Calculated properties

CaHgF4 (space group P4/mmm)
functional: mBEEF
energy of mixing from CaF2 and HgF2 in the Fm-3m structure: -0.203 meV/atom

calcium mercury fluoride CaHg3F8 (space group Pm-3m)
functional: mBEEF
energy of mixing from CaF2 and HgF2 in the Fm-3m structure: -0.711 meV/atom

calcium mercury fluoride Ca3HgF8 (space group Pm-3m)
functional: HSE06
remark: doubtful: it includes the strain energy of another functional's geometry
energy of mixing from CaF2 and HgF2 in the Fm-3m structure: 1.131 meV/atom